Formula	Functional	d(Ti–H) of the new bond in the first product [Å]	Mayer's bond order for the new titanium-hydrogen bond in the first-listed product	q_Hirshfeld(Ti) in product 1 [e]	Distance between the newly bonded Si and Cl atoms in the second product [Å]	MBO of the newly formed Si–Cl bond in product 2	Hirshfeld charge on Si in the second product [e]
gas-phase ligand exchange TiH2CpCl + SiH4 → TiH3Cp + SiH3Cl	ωB97X-D3(BJ)	1.71	0.95	0.37	2.05	1.13	0.34